r2SCAN with semicore states gives a Ga atom (bonded to 4 O at 1.81 to 1.90 Å) (the lower in coupling of 2 such) in amorphous Ga-Zn-O with Ga:Zn = 2:1 (melt-quench model no. 8, without defects) (remark: such values missed their lab check; a learned potential made the glass) a NQCC C_Q for Ga-71 of -9.8 MHz.

DFT-r2SCAN predicts that a Ga atom (neighbours O at 1.85, 1.85 and 1.87 Å; H at 1.54 Å; nearest metal Ga at 3.04 Å; 1.54 Å from the defect) at an O vacancy holding one H (charge -1; as H on metal; the missing O was bonded to 1 In and 2 Ga; nearest metals Ga at 1.6 Å, Ga at 2.0 Å, In at 2.2 Å, Ga at 3.3 Å and Ga at 3.3 Å) in amorphous In-Ga-O with In:Ga = 1:5 (remark: such values missed their lab check; a learned potential made the glass; metals trap two of the electrons, and in HSE06 such forms are almost never as stable as charge +1) has a NQCC C_Q for Ga-71 of -22.0 MHz and an electric-field-gradient (EFG) asymmetry η of 0.41.